Simulation summary

Compound	Symmetry	Theory	Result
Hf3CBi2	Immm	r2SCAN+rVV10	zz component of the C electric-field-gradient tensor in its principal axis system -1.39 ×10²¹ V/m²; EFG asymmetry (C) 0.14; zz component of the Bi electric-field-gradient tensor in its principal axis system 43.4 ×10²¹ V/m²; EFG asymmetry (Bi) 0.29; magnitude of e²qQ/h at the Bi site 443 MHz; highest pure quadrupole resonance frequency of bismuth 73.4 MHz
orthorhombic Nd3Ni2Sn7	#65	DFT-r2SCAN	zz component of the Ni electric-field-gradient tensor in its principal axis system -0.57 ×10²¹ V/m²; EFG asymmetry (Ni) 0.88; magnitude of e²qQ/h at the Ni site 2.22 MHz; highest pure quadrupole resonance frequency of nickel 1.25 MHz
tetragonal Rb2CuF5	#123	DFT-r2SCAN	zz component of the Rb electric-field-gradient tensor in its principal axis system 4.11 ×10²¹ V/m²; EFG asymmetry (Rb) 0.20; magnitude of e²qQ/h at the Rb site 13.3 MHz; highest pure quadrupole resonance frequency of rubidium 6.68 MHz; zz component of the Cu electric-field-gradient tensor in its principal axis system 8.56 ×10²¹ V/m²; EFG asymmetry (Cu) 0.00
Ba2AuGe3	P-6m2	DFT-r2SCAN	zz component of the Ba electric-field-gradient tensor in its principal axis system -4.92 ×10²¹ V/m²; EFG asymmetry (Ba) 0.00; magnitude of e²qQ/h at the Ba site 28.1 MHz; highest pure quadrupole resonance frequency of barium 14.0 MHz
C16H26Co2O4P2	P-1	r2SCAN+rVV10	zz component of the Co electric-field-gradient tensor in its principal axis system -9.92 ×10²¹ V/m²; EFG asymmetry (Co) 0.91; magnitude of e²qQ/h at the Co site 101 MHz; highest pure quadrupole resonance frequency of cobalt 19.7 MHz; zz component of the P electric-field-gradient tensor in its principal axis system -6.76 ×10²¹ V/m²; EFG asymmetry (P) 0.08
tetragonal CaRh4Ge2	#136	DFT-r2SCAN	zz component of the Ca electric-field-gradient tensor in its principal axis system -1.71 ×10²¹ V/m²; EFG asymmetry (Ca) 0.57; magnitude of e²qQ/h at the Ca site 1.69 MHz; highest pure quadrupole resonance frequency of calcium 0.349 MHz; zz component of the Rh electric-field-gradient tensor in its principal axis system -5.73 ×10²¹ V/m²; EFG asymmetry (Rh) 0.11
tetragonal AgCuIn2Se4	#82	r2SCAN+rVV10	zz component of the Ag electric-field-gradient tensor in its principal axis system -0.27 ×10²¹ V/m²; EFG asymmetry (Ag) 0.00; zz component of the Cu electric-field-gradient tensor in its principal axis system 0.97 ×10²¹ V/m²; EFG asymmetry (Cu) 0.00; magnitude of e²qQ/h at the Cu site 5.14 MHz; highest pure quadrupole resonance frequency of copper 2.57 MHz
rhombohedral Cs3Sc3ZrTe8	#166	r2SCAN+rVV10	zz component of the Cs electric-field-gradient tensor in its principal axis system -11.6 ×10²¹ V/m²; EFG asymmetry (Cs) 0.59; magnitude of e²qQ/h at the Cs site 0.961 MHz; highest pure quadrupole resonance frequency of cesium 0.198 MHz; zz component of the Sc electric-field-gradient tensor in its principal axis system 0.59 ×10²¹ V/m²; EFG asymmetry (Sc) 0.90
orthorhombic SrMg2Ag3	#63	DFT-r2SCAN	zz component of the Sr electric-field-gradient tensor in its principal axis system -2.64 ×10²¹ V/m²; EFG asymmetry (Sr) 0.89; magnitude of e²qQ/h at the Sr site 19.5 MHz; highest pure quadrupole resonance frequency of strontium 3.03 MHz; zz component of the Mg electric-field-gradient tensor in its principal axis system 0.71 ×10²¹ V/m²; EFG asymmetry (Mg) 0.37
rhombohedral La4Ge3S12	#161	DFT-r2SCAN	zz component of the Ge electric-field-gradient tensor in its principal axis system 5.23 ×10²¹ V/m²; EFG asymmetry (Ge) 0.61; magnitude of e²qQ/h at the Ge site 24.8 MHz; highest pure quadrupole resonance frequency of germanium 4.00 MHz
rhombohedral LaNiAl4Ge2	#166	DFT-r2SCAN	zz component of the La electric-field-gradient tensor in its principal axis system 1.11 ×10²¹ V/m²; EFG asymmetry (La) 0.00; magnitude of e²qQ/h at the La site 5.52 MHz; highest pure quadrupole resonance frequency of lanthanum 1.18 MHz; zz component of the Ni electric-field-gradient tensor in its principal axis system -1.43 ×10²¹ V/m²; EFG asymmetry (Ni) 0.00
triclinic KSbSeS	#2	r2SCAN+rVV10	zz component of the K electric-field-gradient tensor in its principal axis system 1.33 ×10²¹ V/m²; EFG asymmetry (K) 0.31; magnitude of e²qQ/h at the K site 1.94 MHz; highest pure quadrupole resonance frequency of potassium 0.987 MHz; zz component of the Sb electric-field-gradient tensor in its principal axis system -23.1 ×10²¹ V/m²; EFG asymmetry (Sb) 0.75
orthorhombic TaPt6Cu5	#65	DFT-r2SCAN	zz component of the Ta electric-field-gradient tensor in its principal axis system -12.0 ×10²¹ V/m²; EFG asymmetry (Ta) 0.28; magnitude of e²qQ/h at the Ta site 916 MHz; highest pure quadrupole resonance frequency of tantalum 195 MHz
CsK2ZnH5	I4/mcm	DFT-r2SCAN	zz component of the Cs electric-field-gradient tensor in its principal axis system -5.48 ×10²¹ V/m²; EFG asymmetry (Cs) 0.00; magnitude of e²qQ/h at the Cs site 0.455 MHz; highest pure quadrupole resonance frequency of cesium 0.097 MHz; zz component of the K electric-field-gradient tensor in its principal axis system -1.46 ×10²¹ V/m²; EFG asymmetry (K) 0.22
trigonal Sr3Fe2ZrO9	#164	r2SCAN+U	zz component of the Fe electric-field-gradient tensor in its principal axis system 0.34 ×10²¹ V/m²; EFG asymmetry (Fe) 0.00; zz component of the Zr electric-field-gradient tensor in its principal axis system -1.71 ×10²¹ V/m²; EFG asymmetry (Zr) 0.00; magnitude of e²qQ/h at the Zr site 7.29 MHz; highest pure quadrupole resonance frequency of zirconium 2.19 MHz
orthorhombic CoInPaS3	#63	DFT-r2SCAN	zz component of the Co electric-field-gradient tensor in its principal axis system 6.14 ×10²¹ V/m²; EFG asymmetry (Co) 0.52; magnitude of e²qQ/h at the Co site 62.3 MHz; highest pure quadrupole resonance frequency of cobalt 13.0 MHz; zz component of the In electric-field-gradient tensor in its principal axis system 1.64 ×10²¹ V/m²; EFG asymmetry (In) 0.40